r2SCAN meta-GGA gives the (001) facet of Ru$_6$ZrSc$_5$ in Immm (6.7 Å thick layer) a surface energy of 2.1 J/m2. r2SCAN meta-GGA gives Sc$_2$S in P6$_3$/mmc a formation energy of -1.3 eV/atom. MS-B86bl predicts that Cu$_8$Au$_2$Ge in C2/m has a density of states within about 0.4 eV of the Fermi level of 0.319 states/eV per atom. vdW-DF2 gives Al-site Bi (site 4 of 7) in Al4Mo in Cm (1 out of 24) a substitution energy of 1.7 eV.